Simulation summary

At the r²SCAN level, magnesium-doped zinc blende ZnO, 8.33 at.% on the cation sublattice (stress-free, one quasi-random Zn44Mg4O48 cell) (remark: not checked against measurements) shows an energy relative to the wurtzite phase of 20.3 meV per formula unit.
According to HSE06 on r2SCAN+rVV10 geometries, Ca-Hf codoped zincblende GaN with 16.7% and 16.7% of the cations replaced, respectively (stress-free, one quasi-random Ga32Ca8Hf8N48 cell) (remark: not checked against measurements) has an energy relative to the wurtzite phase of 51.6 meV per formula unit.
According to LDA, layered hexagonal AlN alloyed with Zn and Zr (4.17% and 4.17% of the cation sublattice, respectively), flat layers imposed (stress-free, one quasi-random Al44Zn2Zr2N48 cell) (remark: not checked against measurements) has an energy relative to the wurtzite phase of 168.0 meV per formula unit.
According to r²SCAN, Mg:ZnO (layered hexagonal, held planar, 50 cat.% Mg, full dopant columns along [0001]) (stress-free, Zn24Mg24O48 cell) (remark: not checked against measurements) has an energy relative to the wurtzite phase of 18.2 meV per formula unit.
According to HSE06 on r2SCAN+rVV10 geometries, gadolinium-doped zinc blende Al0.83Sc0.17N, 12.5 at.% on the cation sublattice (stress-free, one quasi-random Al34Sc8Gd6N48 cell) (remark: not checked against measurements) has an energy relative to the wurtzite phase of 98.7 meV per formula unit.
According to HSE06 on r2SCAN+rVV10 geometries, B1-phase GaN with Sc occupying 58.3% of cation sites (stress-free, one quasi-random Sc28Ga20N48 cell) (remark: the same calculation in r2SCAN+rVV10 missed its lab check) has an energy relative to the wurtzite phase of 82.9 meV per formula unit.
At the GGA-PBEsol level, layered hexagonal (held flat) GaN with Mg on 25% of the cation sites and Ta on 12.5% of the cation sites (stress-free, one quasi-random Ga30Mg12Ta6N48 cell) (remark: not checked against measurements) shows an energy relative to the wurtzite phase of 195.4 meV per formula unit.
At the r2SCAN+rVV10 level, layered hexagonal phase of Al0.67Sc0.33N with germanium on 18.8% of the cation sites and a compensating cation-vacancy concentration of 6.25% of those sites, constrained to stay flat (stress-free, one quasi-random Al20Sc16Ge9N48 cell) (remark: not checked against measurements) shows an energy relative to the wurtzite phase of 121.1 meV per formula unit.